According to HSE06, Si-doped m-ZrO2 (space group P21/c), 3.12 cat.% Si, with uncompensated O vacancies at 3.12% of O sites (stress-free, one quasi-random Zr31SiO62 cell) (remark: not checked against measurements) has a calculated band gap (counting any defect levels) of 1.63 eV.

At the rev-vdW-DF2 level, Ti substituting for B in free-standing single-layer h-BN (remark: such values missed their lab check) shows a (+/0) defect level above the top of the valence band of 1.07 eV and an ε(+1/0) − E_vac of -4.90 eV.

At the PBEsol ΔSCF on r2SCAN geometries level, a Ti atom (bonded to 5 N at 2.05 to 2.16 Å and 1 O at 2.24 Å; bonded to the added O; 2.3 Å into the electrode from the electrode's outer plane that the polarization points towards) at O on N's site (1.1 Å into the electrode from the electrode's outer plane that the polarization points towards) in a stack of orthorhombic Hf0.5Zr0.5O2 slab between the (111) surfaces of two TiN electrodes, with a further 5.6 O atoms per square nanometre (remark: atoms' shifts narrowly missed their lab check; one small model of the interface; the oxide has a head-to-head domain wall) shows a Ti 2p core-level shift (CLS) referenced to the same atom in the defect-free cell of 0.08 eV, a Ti 2p binding-energy shift excluding final-state screening, vs. the same atom with no defect of 0.14 eV and a Ti 2p chemical shift due to final-state effects, relative to the same atom in the defect-free system of -0.06 eV.

According to HSE06 (relaxed in HSE06), an O vacancy in amorphous In-Ga-Zn oxide (In:Ga:Zn = 2:1:1) (171-atom sample no. 4, Fermi level at the conduction band minimum, against ½O2) (remark: a learned potential made the glass; not checked against measurements; corrected for the glass's own relaxation) has a formation energy E^f[X^q] of the lowest-energy site, q = +2 of 1.89 eV.

At the ωB97M-V/SMD//B3LYP-D4 with no outer waters level, [WOCl2(OH)(H2O)2] in water (distorted octahedral, doublet) shows a q_IAO(W) of 1.70 e, a mean IAO partial charge on the Cl ligands of -0.51 e, a net charge on the oxo O atom from IAO population analysis of -0.60 e, a net IAO charge on coordinated hydroxide of -0.45 e, an average net charge per water ligand from IAO population analysis of 0.18 e and a q_IAO(most positive H) of 0.453 e.

At the r2SCAN+rVV10 level, Zr-doped wurtzite GaN with Zr on 18.8% of cation sites and charge-compensating vacancies on 6.25% of cation sites (stress-free, one quasi-random Ga36Zr9N48 cell, uniform polarization reversal through the layered hexagonal structure) (remark: includes an atom's hop to another site) shows a mean anion displacement between the two polarization states, relative to the cations of 1.212 Å and an anion effective charge Z_eff averaged over its displacement of -3.03 e.

At the r2SCAN+rVV10//rev-vdW-DF2 level, the elementary step CH3NHCH* → CH3NHC* + H* on the Ni-terminated (100) surface of δ-Ni2Si (axes b < a < c) (remark: the same calculation in rev-vdW-DF2 missed its lab check) shows a barrier height from the adsorbed reactant to the transition state of 0.78 eV.

According to ωB97M-V//ωB97X-D3(BJ), the gas-phase DEA reaction HfF4(NH3) + e⁻ → HfF3(NH3)⁻ + F (remark: not checked against measurements) has a thermodynamic threshold (T = 0 K) of 6.38 eV.

At the r2SCAN-D4//ωB97X-D3(BJ) level, the gas-phase ion-pair formation e⁻ + Ru(CO)4(NMe3) → Ru(CO)4⁻ + NMe3⁺ + e⁻ (remark: not checked against measurements) shows a thermodynamic threshold (T = 0 K) of 6.45 eV.

According to B3LYP-D4/C-PCM, the fourth transition state in the aqueous cleavage of the Mo-O bond of MoO2(OH)-OMoO2OH (a cluster model of MoO3) by acetic acid (3 further explicit waters, etchant at 1 mol/L, a path on which the metal first binds the new group; at this point: Mo-O breaks) has a d(Mo–O) for the bond to the leaving group of 3.271 Å and an unsigned wavenumber of the imaginary mode of 42 cm^-1.

According to r2SCAN+rVV10, a single Ir adatom on Mo(110) under 3% of biaxial compression has a d(ad–Mo), shortest, most stable site of 2.42 Å, a zad − z_top(clean) at the lowest-energy site of 1.86 Å, a Bader charge in the ground-state adsorption site of -0.83 e and a size of the adatom's Hirshfeld spin moment at its lowest-energy binding site of 0.00 μ_B.

According to PBE0-D3(BJ)//ωB97X-D3(BJ), the gas-phase dissociation PMe2(iPr) → PMe2 + iPr (remark: not checked against measurements) has a bond dissociation energy at 0 K of 2.74 eV.

At the ωB97M-V/SMD//B3LYP-D4 with 12 explicit outer waters level, aqueous [Ga(C2H7NO)(C2H8NO)(OH)(H2O)2]³⁺ (octahedral, singlet, ligand bound by 2 alcohol OH and 1 amine N, protonated at amine N and coordinated alcohol O ×2; ligand, in any protonation state: ethanolamine) shows a total outer-water charge (IAO) of 0.61 e.

According to r2SCAN+rVV10, SiHMe3 adsorbed on TiN(111), with a full layer of NH in the places of the next N (coverage 1.08 per nm², intact) (remark: an idealized termination) has a q_ads (Bader, net) of 0.00 e and a change in work function on adsorption (ΔΦ) of 0.31 eV.

At the ωB97X-D3(BJ) level, gaseous GeCl(NH2)2 (name: diamidochlorogermanium) shows a Hirshfeld charge on Ge of 0.38 e, a Hirshfeld charge on Cl of -0.21 e, an algebraically smallest sum of Hirshfeld atomic charges over one amido ligand of -0.10 e, a highest net Hirshfeld charge of any amide (NH2) ligand of -0.07 e, a net Hirshfeld spin population at the Ge site of 0.62 and a net Hirshfeld spin population at the Cl site of 0.12.

At the PBEsol + Landauer transport level, the asymmetric 21.8° grain boundary (1 -5 3)/(1 -17 5) (Σ21) in bcc W (remark: the same calculation in r2SCAN missed its lab check) shows a specific resistance of 1.23 fΩ m², an average electron reflection coefficient, incident from the (1 -5 3) grain of 52.8 %, an average electron reflection coefficient, incident from the (1 -17 5) grain of 54.5 % and a Landauer–Büttiker conductance per unit area of 0.4347 ×10¹⁵ S/m².

At the HSE06 level, a vacancy of Sn beside a vacancy of S in free-standing monolayer 1T-SnS2 (remark: one charge is never the lowest in HSE06 (negative U); such values missed their lab check) shows an acceptor ionization energy (0/-) of 2.59 eV, a (0/-) defect level below the bottom of the conduction band of -0.07 eV and an ε(0/-1) − E_vac of -4.85 eV.

At the r2SCAN+rVV10 level, 3-atom Ag nucleus on a substrate-free MoS2 monolayer with one S vacancy for every 16 top S sites (lowest form found, unreacted with the surface) (remark: this method missed its lab check; each separated part has a vacancy of its own) shows a binding energy per atom relative to isolated adatoms (positive = bound) of -0.48 eV and a ΔE for detaching one adatom to infinite separation on the surface of -0.04 eV.

At the optB88-vdW//rev-vdW-DF2 level, adsorbed SiHCH3 on Ni(111) (remark: the same calculation in rev-vdW-DF2 missed its lab check) shows a ΔEf (vs. CH4(g), SiH4(g), H2(g)) of -1.24 eV.

According to r2SCAN, amorphous Ta2N (without spin, neighbours within 0.45 Å of the summed covalent radii) (remark: a learned potential made the glass) has an average CN of Ta around N of 5.60, an average CN of N around Ta of 2.80 and an average number of Ta neighbors around Ta of 11.87.

According to TASK on r2SCAN geometries, zinc-blende SiC (3C, F-43m) with 3.7% Ga substitution on the Si sublattice (1.8×10²¹ dopants/cm³) (periodic array of neutral dopants, at the undoped r2SCAN lattice, no spin-orbit coupling) (remark: not checked against measurements; the Fermi level is uncertain) has a penetration of the Fermi level into the valence band of 0.200 eV and a Fermi level position below the conduction band minimum of 2.109 eV.

At the HSE06 level, the O_i–H_i pair in α-quartz O2Si (net spin 1 μB at charge 0 and 0 μB at charge -1, in a metastable form at charge 0) (remark: such values missed their lab check) shows an energy released on relaxing charge state 0 from the equilibrium geometry of charge state -1 to its own of 1.61 eV and an energy released on relaxing charge state -1 from the equilibrium geometry of charge state 0 to its own of 2.44 eV.

According to r2SCAN, an O atom (bonded to 1 Ga and 3 Zn; 3.68 Å from the defect) at an O vacancy holding two H (charge 0; as two H on metals; the missing O was bonded to 2 In and 1 Zn; nearest metals In at 2.0 Å, In at 2.1 Å, Zn at 2.2 Å, Ga at 2.9 Å and Zn at 3.3 Å) in amorphous InGaZnO4 cooled from the melt at 3 K/ps (remark: not checked against measurements; a learned potential made the glass; with the core hole its sign may differ) has an initial-state chemical shift of the O 1s binding energy from its mean in the defect-free film of 0.31 eV and an initial-state O 1s core-level binding energy shift relative to the same atom in the defect-free structure of 0.01 eV.

At the r2SCAN+rVV10 level, the reaction RuO4 → RuO3* + O* at a full inhibitor layer of 3-hexyne (bound by hexyne → C6H9* + ½ H2; 3.2 per nm²), less one molecule per cell, on bare Ru(0001) (1.57 nm² cell) (remark: not checked against measurements; from a constrained structure, not a true saddle) shows an ETS relative to the separated reactants of -3.90 eV, an energy barrier with respect to the adsorbed state of 0.12 eV and a shift of the transition-state energy by the inhibitor, inhibited less uninhibited surface, each at its best site of 1.36 eV.

At the PBEsol level, a perovskite (SrTiO3)_8 cell with 1 O missing and Sc occupying 2 of the Ti positions (lowest arrangement found, stress-free, space group P1, pseudocubic axes a ≤ b ≤ c) (remark: the same calculation in r2SCAN+rVV10 missed its lab check; the cell is polar, so this may be a frozen ferroelectric's response; omits the quantum motion that keeps real SrTiO3 non-polar) shows an a-axis soft-mode frequency of 76 cm^-1, a frequency of the b-polarised soft phonon of 35 cm^-1, a soft phonon frequency for polarization along c of 81 cm^-1, a proportion of the ionic dielectric response along a arising from the soft phonon of 0.51, a Δε_soft/ε_ion along b of 0.29 and a soft-mode share of the c-axis lattice permittivity of 0.22.

According to r2SCAN on HSE06 geometries, the Va_N–C_N pair in wurtzite AlN (charge -1, spin 1/2, about Cs symmetry, nucleus: Al with 2 N at 1.90 Å and 1 C at 1.92 Å, 3.15 Å from the atom with the most spin) has a ²⁷Al quadrupolar coupling constant of 11.7 MHz and an atomic spin population (Voronoi partitioning) of 0.142 electrons.

According to transition-state theory on rev-vdW-DF2//r2SCAN+rVV10, the reaction CH3(g) + H* → CH4(g) (abstraction by a radical) at a surface C atom on H-covered diamond(111) (0.88 nm² cell) (remark: r2SCAN+rVV10 missed its lab check on barriers) has a decadic logarithm of the rate per available site in 1/s, from the gas phase over the barrier, at 1 Torr and 700 °C of 3.2, a decadic logarithm of the rate per available site in 1/s, from the gas phase over the barrier, at 1 Torr and 900 °C of 3.4 and a decadic logarithm of the rate per available site in 1/s, from the gas phase over the barrier, at 1 Torr and 1100 °C of 3.5.

According to transition-state theory on r2SCAN+rVV10, one HF molecule in amorphous carbon-doped silicon oxide (SiCOH) with a methyl/Si molar ratio of one third (represented by Si30C10O55H30) (at one cell's bottleneck, centred 1.83 Å from the nearest atom of the undisturbed glass, closest contact F to H 2.10 Å) (remark: not checked against measurements; the glass is a bond-switching model; may hold only below about 10^3 Pa; the gas only turns or shifts at the saddle; a lower path may be missing; uncertain by an order of magnitude or more; a real film may be far more permeable) has a log10 permeability coefficient (mol m⁻¹ s⁻¹ Pa⁻¹) for that cell at 25 °C, dilute gas of -12.3.

According to PBE0-D3(BJ), the gas-phase reaction TaMe5 + HF → TaMe4F + CH4 has a ΔH(298 K) of reaction of -203.3 kJ/mol and a ΔS(298 K, 1 bar) for the reaction of 14 J/(mol K).

According to HSE06 + Boltzmann transport with a constant mean free path, B4Os3Sc [#63] (r2SCAN structure, axes a < c < b) (remark: not checked against measurements) has a transverse orbital magnetoresistance Δρ/ρ at Bλ = 100 T nm (averaged over three axes) of 0.48 %, a transverse orbital magnetoresistance Δρ/ρ at Bλ = 1000 T nm (averaged over three axes) of 23 %, a relative resistivity change from orbital motion in a longitudinal magnetic field, averaged over three axes at Bℓ = 100 T nm of 0.17 % and a relative resistivity change from orbital motion in a longitudinal magnetic field, averaged over three axes at Bℓ = 1000 T nm of 9.5 %.

According to r2SCAN-D4//ωB97X-D3(BJ), the gas-phase dissociative ionization e⁻ + SiMe3(OEt) → SiMe2(OEt) + CH3⁺ + 2 e⁻ (remark: not checked against measurements) has a thermodynamic threshold (T = 0 K) of 13.81 eV.

At the RPBE//rev-vdW-DF2 level, H adatom on Ir(111) precovered with 7.8 CH3 per nm² (1.03 nm² cell) (remark: the same calculation in rev-vdW-DF2 missed its lab check on clean surfaces) shows a formation energy w.r.t. H2 gas of -0.07 eV and a coverage-induced change in adsorption energy from the clean surface (positive if weaker) of 0.31 eV.